Computed values

According to HSE06 on r2SCAN+rVV10 geometries, a free-standing (001) film of 6 cation layers cut from polar orthorhombic (Pca21) ZrO2 (polar axis c, 1×2 cell, with 1 × (F⁻ added on the positive face and O replaced by F on the negative face) per 53 Å² cell) (remark: not checked against measurements) has an energy of the crystal that it was cut from relative to the bulk monoclinic (P21/c) phase of 62.7 meV per cation and a vacuum level at the polarization's positive face minus that at its negative face of 0.53 eV.

According to HSE06 on r2SCAN+rVV10 geometries, a slab model of the tetragonal HfO2 (110) surface (P42/nmc, free-standing, 6 cation layers) (indexed on a 3.6 × 3.6 × 5.2 Å cell, with 2 HF taken up on each face per 26 Å² cell) (remark: not checked against measurements) has an energy of the crystal that it was cut from relative to the bulk monoclinic (P21/c) phase of 154.7 meV per cation.

At the one-shot HSE06 on r2SCAN+rVV10 orbitals and geometries level, an unsupported 8-cation-layer (101) slab cleaved from ferroelectric o-Hf0.5Zr0.5O2 (Pca21) (polar axis c, Hf and Zr in alternate planes, with 1 × (O replaced by 2 F) on each face per 37 Å² cell) (remark: not checked against measurements) shows an energy of the crystal that it was cut from relative to the bulk monoclinic (P21/c) phase of 66.1 meV per cation.